Computed values

## La-Lu-Cu-Ag compound La₂Lu₄CuAg [I4mm, tetragonal]
GGA-PBEsol results
isotropic aggregate VP: 2.964 km s⁻¹
transverse sound velocity vt of the polycrystalline aggregate: 1.577 km s⁻¹
Debye temperature from elastic constants: 176.9 K

## BaSr2CaTe4 [Cmmm]
GGA-PBEsol results
isotropic aggregate VP: 3.603 km s⁻¹
transverse sound velocity vt of the polycrystalline aggregate: 2.068 km s⁻¹
Debye temperature from elastic constants: 206.6 K

## TiWSiGe₃ [C2, monoclinic]
GGA-PBEsol results
isotropic aggregate VP: 5.691 km s⁻¹
transverse sound velocity vt of the polycrystalline aggregate: 3.288 km s⁻¹
Debye temperature from elastic constants: 442.6 K

## Ni2PtCo [P4/mmm]
GGA-PBEsol results
isotropic aggregate VP: 5.452 km s⁻¹
transverse sound velocity vt of the polycrystalline aggregate: 2.945 km s⁻¹
Debye temperature from elastic constants: 430.9 K

## zinc zirconium oxide Zn₂ZrO₄ [Fd3̄m, cubic]
PET-MAD-S 1.6 (machine-learned potential) results
isotropic aggregate VP: 6.378 km s⁻¹
transverse sound velocity vt of the polycrystalline aggregate: 2.992 km s⁻¹
Debye temperature from elastic constants: 442.4 K

## Al₂GaAs₂Sb [Pm, monoclinic]
GGA-PBEsol results
isotropic aggregate VP: 5.056 km s⁻¹
transverse sound velocity vt of the polycrystalline aggregate: 2.870 km s⁻¹
Debye temperature from elastic constants: 326.4 K

## zinc scandium oxide Zn₂Sc₆O [Fm3̄m, cubic]
MACE-MPA-0 (machine-learned potential) results
isotropic aggregate VP: 5.553 km s⁻¹
transverse sound velocity vt of the polycrystalline aggregate: 3.106 km s⁻¹
Debye temperature from elastic constants: 386.8 K

## barium calcium yttrium oxide BaCaY₄O₈ [F4̄3m, cubic]
BEEF-vdW results
isotropic aggregate VP: 5.815 km s⁻¹
transverse sound velocity vt of the polycrystalline aggregate: 2.897 km s⁻¹
Debye temperature from elastic constants: 375.0 K

## ZnMnSr₂O₂Te₂ [Cm, monoclinic]
GGA-PBEsol results
isotropic aggregate VP: 3.974 km s⁻¹
transverse sound velocity vt of the polycrystalline aggregate: 2.143 km s⁻¹
Debye temperature from elastic constants: 251.0 K

## zirconium gallium iron nitride Zr₆Ga₂FeN₃ [C2/m, monoclinic]
GGA-PBEsol results
isotropic aggregate VP: 5.954 km s⁻¹
transverse sound velocity vt of the polycrystalline aggregate: 3.249 km s⁻¹
Debye temperature from elastic constants: 432.9 K

## Al3In2NAs4 [Imm2]
MACE-MPA-0 (machine-learned potential) results
isotropic aggregate VP: 4.841 km s⁻¹
transverse sound velocity vt of the polycrystalline aggregate: 2.461 km s⁻¹
Debye temperature from elastic constants: 291.3 K

## TiNbMo4 [F-43m]
MACE-MPA-0 (machine-learned potential) results
isotropic aggregate VP: 5.954 km s⁻¹
transverse sound velocity vt of the polycrystalline aggregate: 2.899 km s⁻¹
Debye temperature from elastic constants: 378.5 K

## MoPt2Ni [P4/mmm]
GGA-PBEsol results
isotropic aggregate VP: 5.001 km s⁻¹
transverse sound velocity vt of the polycrystalline aggregate: 2.522 km s⁻¹
Debye temperature from elastic constants: 349.4 K

## Sc-Ni-Cu-Al compound ScNiCuAl [F4̄3m, cubic]
MACE-MPA-0 (machine-learned potential) results
isotropic aggregate VP: 5.600 km s⁻¹
transverse sound velocity vt of the polycrystalline aggregate: 2.903 km s⁻¹
Debye temperature from elastic constants: 397.2 K

## magnesium mercury oxide Mg₃HgO₄ [P4̄3m, cubic]
SevenNet-0 (machine-learned potential) results
isotropic aggregate VP: 5.477 km s⁻¹
transverse sound velocity vt of the polycrystalline aggregate: 2.603 km s⁻¹
Debye temperature from elastic constants: 363.5 K

## Ta-Pt-In compound TaPtIn [F4̄3m, cubic]
PET-OMat-S (machine-learned potential) results
isotropic aggregate VP: 4.170 km s⁻¹
transverse sound velocity vt of the polycrystalline aggregate: 2.052 km s⁻¹
Debye temperature from elastic constants: 250.7 K

## magnesium yttrium nitride MgY₃N [Pmmm, orthorhombic]
GGA-PBEsol results
isotropic aggregate VP: 5.066 km s⁻¹
transverse sound velocity vt of the polycrystalline aggregate: 2.958 km s⁻¹
Debye temperature from elastic constants: 344.1 K

## W-Cu-Ag compound W₁₀CuAg [Immm, orthorhombic]
GGA-PBEsol results
isotropic aggregate VP: 4.580 km s⁻¹
transverse sound velocity vt of the polycrystalline aggregate: 1.981 km s⁻¹
Debye temperature from elastic constants: 266.7 K

## Co-Ag compound CoAg₅ [Cmmm, orthorhombic]
GGA-PBEsol results
remark: not the ground state
isotropic aggregate VP: 4.118 km s⁻¹
transverse sound velocity vt of the polycrystalline aggregate: 1.926 km s⁻¹
Debye temperature from elastic constants: 257.6 K

## Al₅P₂Sb₂As [P1, triclinic]
PET-MAD-S 1.6 (machine-learned potential) results
isotropic aggregate VP: 5.665 km s⁻¹
transverse sound velocity vt of the polycrystalline aggregate: 3.245 km s⁻¹
Debye temperature from elastic constants: 370.7 K

## BAl₃P₃As [Pmm2, orthorhombic]
GGA-PBEsol results
isotropic aggregate VP: 7.487 km s⁻¹
transverse sound velocity vt of the polycrystalline aggregate: 4.201 km s⁻¹
Debye temperature from elastic constants: 525.3 K

## Al₂Ga₄ZnMgCa₂ [C222, orthorhombic]
GGA-PBEsol results
isotropic aggregate VP: 5.374 km s⁻¹
transverse sound velocity vt of the polycrystalline aggregate: 3.281 km s⁻¹
Debye temperature from elastic constants: 399.7 K

## Zn-Nb-Cu compound ZnNbCu₄ [F4̄3m, cubic]
PET-OMat-S (machine-learned potential) results
isotropic aggregate VP: 4.848 km s⁻¹
transverse sound velocity vt of the polycrystalline aggregate: 2.345 km s⁻¹
Debye temperature from elastic constants: 330.7 K

## Mg2Ge2PN3 [C2]
r²SCAN results
isotropic aggregate VP: 7.227 km s⁻¹
transverse sound velocity vt of the polycrystalline aggregate: 3.981 km s⁻¹
Debye temperature from elastic constants: 551.2 K